DFT results

tetragonal LaZrGe in P4/nmm by DFT (r2SCAN) => density of states N(E) averaged over approximately E_F ± 0.2 eV 1.259 states/eV per atom, directionally averaged bare plasma frequency 2.575 eV, intraband plasma frequency ω_p (E ∥ ab) 2.970 eV, Drude plasma frequency for light polarized along c 1.499 eV, ρ_0λ averaged over transport directions 18.37 10⁻¹⁶ Ω m², (ρλ)_ab 13.96 10⁻¹⁶ Ω m²
tetragonal WMo8 in I4/mmm by hybrid DFT (HSE06) => density of states N(E) averaged over approximately E_F ± 0.2 eV 0.422 states/eV per atom